First-principles data

MACE-MPA-0 (machine-learned potential) gives rhombohedral Co3 Ga1 Mn2 S8 (R-3m, no. 166) (remark: not the ground state) an elastic stiffness constant C<sub>44</sub> of 31.62 GPa, a Hill-averaged Poisson ratio of 0.277, a speed of sound (longitudinal, polycrystalline) of 5.057 km s⁻¹, a transverse elastic wave velocity in the polycrystal of 2.809 km s⁻¹ and a Debye temperature from elastic constants of 365.7 K.
PET-OMat-S (machine-learned potential) predicts that rhombohedral Br6 Sc1 Ti1 (R-3, no. 148) has an elastic stiffness constant C<sub>44</sub> of 24.76 GPa, a Hill-averaged Poisson ratio of 0.151, a speed of sound (longitudinal, polycrystalline) of 3.318 km s⁻¹, a transverse elastic wave velocity in the polycrystal of 2.128 km s⁻¹ and a Debye temperature from elastic constants of 226.2 K.